## Zn substituting for the Ga of a Ga dangling bond with three N back-bonds near the interface of SiO2 on the polar faces of Al0.25Ga0.75N, 0.6 Å into the Al0.25Ga0.75N from interface 1, the metal face, (0001), of Al0.25Ga0.75N against SiO2
r2SCAN meta-GGA results
remark: one site in one model; not checked against measurements
passivation reaction energy (negative if exothermic) exchanging atoms with hcp Zn and α-Ga (Fermi level at mid-gap of Al0.25Ga0.75N): 0.35 eV